Calculated properties

DD-PBE0 on r2SCAN+rVV10 geometries predicts that rutile TiO2 with 1 Ti replaced by Al and 1 O by F in a supercell of 8 formula units (lowest arrangement found, (110) film at +2% biaxial strain, space group P1) (remark: not checked against measurements) has a theoretical band gap of 3.50 eV. rev-vdW-DF2//r2SCAN+rVV10 gives (cyclopentadienyl)tris(dimethylamido)hafnium adsorbed on a full inhibitor layer of ethanethiol (bound by EtSH → C2H5S* + ½ H2; 6.1 per nm²), less one molecule per cell, on bare copper(111) (1.48 nm² cell) (remark: not checked against measurements) a molecular adsorption energy (negative if bound) of -0.58 eV. transition-state theory on r2SCAN+rVV10 predicts that the etch step CH2F2(g) → CH2F (on 1 Hf and 1 O) + F (on 1 Hf) (CH2F2 breaking its C-F bond) on clean monoclinic HfO2(-111) surface (1.31 nm² cell) (remark: not checked against measurements) has a log10 of the rate of crossing the barrier in s⁻¹ (from the gas at 1 Torr, per free site, 250 °C) of -3.1, a log10 of the rate of crossing the barrier in s⁻¹ (from the gas at 1 Torr, per free site, 600 °C) of -1.1, a log10 of the rate constant of crossing the barrier in s⁻¹ (from the adsorbed state, 25 °C) of -8.4, a log10 of the rate constant of crossing the barrier in s⁻¹ (from the adsorbed state, 250 °C) of 0.8 and a log10 of the rate constant of crossing the barrier in s⁻¹ (from the adsorbed state, 600 °C) of 5.7. PBE0-D3(BJ) gives gaseous GeH3F a Ge-H distance (centre to ligand) of 1.524 Å, a Ge-F distance (centre to ligand) of 1.739 Å, an intrinsic atomic orbital charge on the central Ge of 0.86 e and a Bader charge on the central Ge of 1.73 e. LAK on r2SCAN geometries predicts that the 24 In atoms in low-density amorphous InGaZnO4 (5.24 g/cm³) (defect-free, quenched sample 6) (remark: such values missed their lab check, which had only other elements; a learned potential made the glass) has a mean size of the quadrupole coupling C_Q of ¹¹⁵In (over all) of 216 MHz, a mean size of the quadrupole coupling C_Q of ¹¹⁵In (over the 16 bonded to 5 O) of 235 MHz and a mean size of the quadrupole coupling C_Q of ¹¹⁵In (over the 8 bonded to 6 O) of 177 MHz. RPBE + defect scattering theory predicts that Au vacancy in AuAl2 (Fm-3m) (remark: not checked against measurements; spin-orbit coupling would change it) has a residual resistivity in the dilute limit of 5.98 μΩ cm per at.%. B2GP-PLYP-D3(BJ)//ωB97X-D3(BJ) predicts that the gas-phase electron-impact dissociative ionization e + InCl3(PH3) → InCl3⁺ + PH3 + 2e (remark: not checked against measurements) has a thermochemical threshold energy at 0 K of 11.78 eV. r2SCAN+rVV10 gives H2 adsorbed on amorphous Si3N4 with 4.3 NH2 and 4.3 NH per nm², carrying the product of N-H* + Mo(NtBu)2(NMe2)2 → N-Mo(NtBu)2(NMe2)* + HNMe2 (2.33 nm² cell) (remark: one patch of a glass that a learned potential made; the slab has a lower form) a shortest distance from the molecule's H to the surface's Mo of 3.37 Å and a net Bader charge of the adsorbed molecule of -0.01 e. CCSD(T)//ωB97X-D3(BJ) predicts that the reaction of ZrCl4 with SiH2Cl2 to form Zr(SiHCl2)Cl3 and HCl in the gas phase (remark: not checked against measurements; its basis overbinds saddles with such heavy atoms, so the barrier is probably too low) has an activation enthalpy at 298 K (from separated reactants, singlet path) of 191.5 kJ/mol. B3LYP-D4/C-PCM gives the fourth transition state in the aqueous cleavage of the Si-O bond of Si(NH2)3-OSiH3 (a cluster model of silicon oxynitride) by acid hydrolysis with H3O⁺ (3 further explicit waters, etchant at 1 mol/L, associative path; at this point: 2 H transfers) a Si-O distance (bond to the leaving group) of 1.922 Å and a magnitude of the imaginary frequency of 790 cm-1. rev-vdW-DF2 gives COOH adsorbed on Si-terminated C54-TiSi2(111) a net Bader charge on the adsorbate of -0.87 e, a work function change on adsorption (one adsorbate per 1.36 nm²) of 0.07 eV and a highest harmonic wavenumber of the adsorbate of 3580 cm-1. RPBE//r2SCAN+rVV10 predicts that bis(ethylcyclopentadienyl)ruthenium adsorbed on bare cobalt(0001) (0.84 nm² cell) (remark: not checked against measurements; a lower, reacted state exists; crowded by its periodic images) has a molecular adsorption energy (negative if bound) of 0.81 eV.